Hf3Ti2S2Se8 in P3m1, No. 156, neutral titanium vacancy (next to 6 Se), 45-atom cell, from the pure elements
functional: SevenNet-l3i5+D3(BJ) (machine-learned potential)
remark: doubtful
formation energy: 4.76 eV

In3Ga3AlAs7 in P1, No. 1, neutral aluminum-on-gallium antisite (site 2 of 3), 28-atom cell, from the pure elements
functional: DFT (LDA)
remark: doubtful: it includes the strain energy of another functional's geometry
formation energy: -0.34 eV

Ca4Cu in P-1, No. 2, neutral interstitial boron, 30-atom cell, Cu-rich
functional: SevenNet-0 (machine-learned potential)
formation energy: 0.67 eV

BaMgAl2Si in Imm2, No. 44, neutral aluminum vacancy (4-fold site), 25-atom cell, from the pure elements
functional: r²SCAN+D3(BJ)-ATM
formation energy: 1.23 eV

Nb5In in P4/mmm, neutral Nb vacancy (next to 14 Nb), 24-atom cell, In-rich
functional: r²SCAN+D3(BJ)-ATM
formation energy: 4.17 eV

Y3CuGa2Al3 in P31m, No. 157, neutral yttrium-on-aluminum antisite, 27-atom cell, from the pure elements
functional: r²SCAN+SOC
remark: doubtful: it includes the strain energy of another functional's geometry
formation energy: 1.69 eV

Mg3Pd4Al2 in P-3m1, No. 164, neutral magnesium-on-aluminum antisite, 36-atom cell, from the pure elements
functional: DFT-PBEsol
formation energy: 0.43 eV

Mn2Cr3FeO8 in R-3m, neutral Mn vacancy, 28-atom cell, from the pure elements
functional: DFT-r2SCAN
formation energy: 4.84 eV

La2ScZrAs4 in P2/m, No. 10, neutral lanthanum vacancy (site 2 of 2), 32-atom cell, from the pure elements
functional: DFT-r2SCAN
formation energy: 4.68 eV

TiCu5In2 in P4/mmm, No. 123, neutral copper-on-indium antisite (14-fold site), 32-atom cell, from the pure elements
functional: PET-MAD-S 1.6 (machine-learned potential)
formation energy: 0.45 eV

Sn3Si4 in C2/m, neutral Si vacancy (site 2 of 4), 42-atom cell, Sn-rich
functional: DFT-r2SCAN
formation energy: 2.26 eV

ordered Zr0.75Ti0.25N in Cmmm, No. 65, neutral nitrogen vacancy (next to 2 Ti and 4 Zr), 32-atom cell, from the pure elements
functional: DFT-PBEsol
formation energy: 3.03 eV

AuAg4In7 in Amm2, No. 38, neutral gold-on-indium antisite (10-fold site), 24-atom cell, from the pure elements
functional: PET-MAD-S 1.6 (machine-learned potential)
formation energy: -0.08 eV

HfNi6Si4 in P-6m2, No. 187, neutral interstitial hydrogen, 33-atom cell, from the pure elements
functional: DFT-PBEsol
formation energy: 0.49 eV

Ti5Ta3C4 in Cm, No. 8, neutral tantalum vacancy (site 1 of 3), 24-atom cell, from the pure elements
functional: DFT-PBEsol
formation energy: 4.38 eV

Sc3InAl4N8 in Cm, No. 8, neutral scandium vacancy (site 1 of 3), 32-atom cell, from the pure elements
functional: r²SCAN+rVV10
remark: doubtful: it includes the strain energy of another functional's geometry
formation energy: 9.18 eV